Computed values

monoclinic HfO2 (P21/c), F on O's site next to interstitial H, on the O site with 3 Hf neighbours at a mean 2.08 Å, net spin 0 μB at charge +2 and 1 μB at charge +1
functional: HISS
remark: one charge is never the lowest (negative U); the pair isn't bound at some charges; such values missed their lab check
Franck–Condon shift dFC in charge state +2, from the geometry of charge state +1: 1.14 eV
Huang–Rhys S of the final charge state +2 after a vertical transition at the geometry of charge state +1: 29
effective phonon energy at charge +2, +2/+1 configuration coordinate: 34 meV
effective phonon energy at charge +1, +2/+1 configuration coordinate: 31 meV

beta-Ga2O3 (C2/m), As on O's site, on the O site with 4 Ga neighbours at a mean 2.01 Å, net spin 0 μB at charge +5 and 1 μB at charge +4
functional: HSE06 hybrid DFT
remark: it has rearranged away from the named sites; the same atoms are lower as another defect; one charge is never the lowest (negative U); an unsure charge correction; such values missed their lab check
Franck–Condon shift dFC in charge state +5, from the geometry of charge state +4: 1.95 eV
Huang–Rhys S of the final charge state +5 after a vertical transition at the geometry of charge state +4: 45
effective phonon energy at charge +5, +5/+4 configuration coordinate: 40 meV
effective phonon energy at charge +4, +5/+4 configuration coordinate: 30 meV

α-quartz silica (P3_221), Os incorporated on the Si sublattice (OsSi), total spin moment of 2 μB in the -2 charge state and 3 μB in the -3 charge state
functional: HISS
remark: a lower electronic state was found; an unsure charge correction; such values missed their lab check
Franck–Condon shift dFC in charge state -2, from the geometry of charge state -3: 1.56 eV
Huang–Rhys S of the final charge state -2 after a vertical transition at the geometry of charge state -3: 49
effective phonon energy at charge -2, -2/-3 configuration coordinate: 27 meV
Franck–Condon shift dFC in charge state -3, from the geometry of charge state -2: 1.61 eV
Huang–Rhys S of the final charge state -3 after a vertical transition at the geometry of charge state -2: 55
effective phonon energy at charge -3, -2/-3 configuration coordinate: 25 meV

IGZO (P2/m), Li-vacancy pair (LiZn–VIn), cation-ordered structure, In site coordinated by 6 O, average distance 2.19 Å, total magnetic moment 3 μB for q = +1 and 2 μB for q = 0
functional: HSE06 hybrid DFT
remark: the same atoms are lower as another defect; from an extrapolated curve; such values missed their lab check
Franck–Condon shift dFC in charge state +1, from the geometry of charge state 0: 0.82 eV
Huang–Rhys S of the final charge state +1 after a vertical transition at the geometry of charge state 0: 25

4H-silicon carbide, Cu incorporated on the Si sublattice (CuSi), Si(h) site, total magnetization 3 μ_B (q = 0) and 2 μ_B (q = -1)
functional: DD-r²SCAN
remark: such values missed their lab check
Franck–Condon shift dFC in charge state 0, from the geometry of charge state -1: 0.27 eV
Huang–Rhys S of the final charge state 0 after a vertical transition at the geometry of charge state -1: 4.5
effective phonon energy at charge 0, 0/-1 configuration coordinate: 49 meV
Franck–Condon shift dFC in charge state -1, from the geometry of charge state 0: 0.28 eV
Huang–Rhys S of the final charge state -1 after a vertical transition at the geometry of charge state 0: 4.4
effective phonon energy at charge -1, 0/-1 configuration coordinate: 51 meV

α-alumina, Ir incorporated on the Al sublattice (IrAl), total spin moment of 3 μB in the +3 charge state and 2 μB in the +2 charge state
functional: HSE06 hybrid DFT
remark: such values missed their lab check
Franck–Condon shift dFC in charge state +3, from the geometry of charge state +2: 0.92 eV
Huang–Rhys S of the final charge state +3 after a vertical transition at the geometry of charge state +2: 12
effective phonon energy at charge +3, +3/+2 configuration coordinate: 67 meV
Franck–Condon shift dFC in charge state +2, from the geometry of charge state +3: 0.96 eV
Huang–Rhys S of the final charge state +2 after a vertical transition at the geometry of charge state +3: 12
effective phonon energy at charge +2, +3/+2 configuration coordinate: 69 meV

beta-Si3N4 (P63/m), Ag on Si's site, net spin 4 μB at charge +1 and 3 μB at charge 0
functional: r2SCAN meta-GGA
remark: the spin is unsure; one charge would lose its carrier to a band; from an extrapolated curve; such values missed their lab check
Franck–Condon shift dFC in charge state +1, from the geometry of charge state 0: 0.28 eV
Huang–Rhys S of the final charge state +1 after a vertical transition at the geometry of charge state 0: 4.8

silicon, vacancy-vacancy pair (VSi–VSi), total spin moment of 1 μB in the +1 charge state and 0 μB in the 0 charge state
functional: r2SCAN meta-GGA
remark: may be a broken-symmetry spin state; such values missed their lab check
Franck–Condon shift dFC in charge state +1, from the geometry of charge state 0: 0.05 eV
Huang–Rhys S of the final charge state +1 after a vertical transition at the geometry of charge state 0: 3.2
effective phonon energy at charge +1, +1/0 configuration coordinate: 16 meV
Franck–Condon shift dFC in charge state 0, from the geometry of charge state +1: 0.06 eV
Huang–Rhys S of the final charge state 0 after a vertical transition at the geometry of charge state +1: 3.4
effective phonon energy at charge 0, +1/0 configuration coordinate: 17 meV

wurtzite GaN (P63mc), Mn on Ga's site next to a vacancy of Ga, net spin 1 μB at charge +2 and 2 μB at charge +1
functional: DD-r²SCAN
remark: the spin is unsure; may be a broken-symmetry spin state; such values missed their lab check
Franck–Condon shift dFC in charge state +2, from the geometry of charge state +1: 0.68 eV
Huang–Rhys S of the final charge state +2 after a vertical transition at the geometry of charge state +1: 17
effective phonon energy at charge +2, +2/+1 configuration coordinate: 34 meV
Franck–Condon shift dFC in charge state +1, from the geometry of charge state +2: 0.65 eV
Huang–Rhys S of the final charge state +1 after a vertical transition at the geometry of charge state +2: 17
effective phonon energy at charge +1, +2/+1 configuration coordinate: 34 meV